Computed values

* gallium dangling bond back-bonded to three N atoms with an H atom added, near the interface of Si3N4 on the polar faces of GaN, 0.6 Å into the GaN from interface 1, the Ga face, (0001), of GaN against Si3N4: DFT-r2SCAN (remark: one site in one model; a lower structure may be missing; not checked against measurements) binding energy of H (positive for bound) referenced to the H interstitial 4.9 Å deep in GaN, EF at midgap of GaN 0.71 eV, E_bind(H) w.r.t. H_i 4.9 Å into GaN, positive if bound, EF at CBM(GaN) 2.59 eV